1. clean Rh(111) surface, O atom (bonded to 2 H, and to Rh of the surface) of intact adsorbed H2O, coverage 1.01 × 10¹⁴ cm⁻²: PBEsol ΔSCF on r2SCAN+rVV10 geometries (remark: not checked against measurements) core-level O 1s binding-energy shift (relative to O bonded to 2 H in gaseous H2O, after adding the adsorbate-free surface's work function) -1.61 eV
2. (111) surface of iridium with 25% of its fcc hollows occupied by oxygen in a 2×2 superstructure, surface Ir atom (bonded to O and 9 Ir, and to I of the adsorbate; 1.1 Å below the adsorbate-free surface's top heavy atom; one of 3 alike) beside intact adsorbed HfI4, coverage 0.98 × 10¹⁴ cm⁻²: r2SCAN ΔSCF on r2SCAN+rVV10 geometries (remark: its lab check passed, but had no case like this; partly dissociated, with a bond stretched by over 18%; at best metastable, as a reacted form is lower; a bond of the surface opens) core-level Ir 4f7/2 binding energy (from the Fermi level, calibrated to one measured line) 60.68 eV, core-level Ir 4f7/2 binding-energy shift (relative to the substrate's own line) -0.13 eV, initial-state part of the Ir 4f7/2 shift (relative to the substrate's own line) -0.13 eV, final-state (screening) part of the Ir 4f7/2 shift (relative to the substrate's own line) 0.00 eV
3. *BH₃ + *F → *BH₂ + *HF on Mo(321): optB88-vdW//rev-vdW-DF2 (remark: the same calculation in rev-vdW-DF2 missed its lab check) activation barrier from the separately adsorbed reactants 1.80 eV
4. H-passivated AlN(0001), except at the reaction site, reaction NH2* + H* → NH* + H2(g) (elimination from an adsorbed fragment; the group's H leaves with the other site's H) at two neighbouring top atoms (Al-NH2 and Al-H), fractional H surface coverage 0.75, slab supercell with 1.00 nm² surface area per side: transition-state theory on RPBE//r2SCAN+rVV10 (remark: not checked against measurements; the surface rearranged as it relaxed) log10 of the rate constant of crossing the barrier in s⁻¹ (1100 °C) 8.4, log10 of the rate constant of crossing the barrier in s⁻¹ (1350 °C) 9.2, log10 of the rate constant of crossing the barrier in s⁻¹ (1600 °C) 9.7
5. Cu on the Al site at the Σ3 (112)[11̄0] symmetric tilt grain boundary of CsCl-type NiAl, segregant areal density 1.24 nm^-2: PBEsol + Landauer transport (remark: the same calculation in r2SCAN missed its lab check on pure metals' clean boundaries; may not be converged) specific resistance added to the clean boundary's 0.020 fΩ m², specific resistance 0.301 fΩ m², mean electron reflection probability 24.0 %, Landauer conductance per area 0.7989 ×10¹⁵ S/m²
6. clean W(110) surface, reaction MoOCl4 → MoOCl3* + Cl* at a full inhibitor layer of aniline (bound by aniline → C6H6N* + ½ H2; 2.0 per nm²), 1.48 nm² supercell, gas pressure 10 Pa: transition-state theory on optB88-vdW//r2SCAN+rVV10 (remark: not checked against measurements; the product can fall back, so it assumes a further step that takes 1 s; with estimated vibrations) log10 of the net rate per site in s⁻¹, ignoring competing reactions (250 °C) -3.9, log10 of the net rate per site in s⁻¹, ignoring competing reactions (400 °C) -3.0, log10 of the net rate per site in s⁻¹, ignoring competing reactions (550 °C) -2.5
7. amorphous SiO₂ with 4.1 OH per 100 Å² of surface, reaction imidazole → N2C3H3* + H* (by N-H scission, opening one of the surface's Si-O bonds), 1.45 nm² surface unit cell: HSE06-D3(BJ)//r2SCAN+rVV10 (remark: not checked against measurements; one patch of a glass that a learned potential made; the slab has a lower form) reaction energy (from the separated reactants to the adsorbed products) -0.10 eV
8. isolated slab with 5 metal-atom layers built from bulk P21/c HfO₂ in the (111) orientation, +1.5% in-plane biaxial strain, unpassivated: r2SCAN+rVV10 (remark: not checked against measurements) surface energy (mean of both faces, relative to the equally strained crystal) 1.78 J/m2, energy relative to the bulk monoclinic (P21/c) phase without strain 572.8 meV per cation, energy of the equally strained crystal that it was cut from relative to the bulk monoclinic (P21/c) phase without strain 16.6 meV per cation, magnitude of the difference between its faces' vacuum levels 0.00 eV